Computed values

BaNiSe$_2$O$_8$ (R-3), neutral O-site vacancy (3-fold site), 36-atom cell; SOGGA11; calculated HOMO-LUMO gap 0.690 eV
NpOSe (P4/nmm); PBEsol+U+D3(BJ) (remark: doubtful); density of states within about 0.4 eV of the Fermi energy 0.826 states/eV per atom; spin polarization near E$_F$ 65.99 %